First-principles data

Formula; Space group; System; Functional; Perpendicular strain ε⊥ along the (0001) normal [%]
In2CTe; R3m, No. 160; biaxial ε∥ = -1%, (0001) plane; DFT (PBE); 0.497
MoCo; R-3m, No. 166; biaxial ε∥ = +1.5%, (0001) plane; DFT (PBE); -0.807
Sn2GeSi7; R3m; -1.5% biaxial strain in the (0001) plane; DFT (r2SCAN); 0.637
hexagonal zinc monosulfide; -; biaxial ε∥ = +2%, (0001) plane; DFT (PBE); -1.116